{"formula": "Mo(C6H6)* → Mo* + C6H6* on the Mo(321) surface", "xc": "r2SCAN+rVV10//rev-vdW-DF2", "remark": "the same calculation in rev-vdW-DF2 missed its lab check; the barrier may be far too high, as the path may not begin at the reactant's lowest pose; DFT didn't follow the whole path", "activation barrier from the adsorbed reactant [eV]": 1.15}
{"formula": "decomposition of surface-bound CH3CH2CH2CH3 to surface-bound CH3CH2CH2CH2 and hydrogen adatom on Ru(10-11)", "xc": "RPBE//rev-vdW-DF2", "remark": "the reactant is unbound in this method, so this means little", "activation barrier from the adsorbed reactant [eV]": 0.72}